First-principles data

r²SCAN on r²SCAN+rVV10 geometries run on amorphous H12Si108 (a-Si:H, 10 at.% H), reaction Si-H + HF → Si-F + H2 of one molecule with one Si-H bond, mean over 3 typical bonds (remark: barely checked against measurements; a learned potential made the glass; some cells of the glass have a lower form; probably about 0.2 eV too low, to judge by coupled cluster on molecules) finished: TS energy (relative to the isolated molecule and bare glass) = 1.41 eV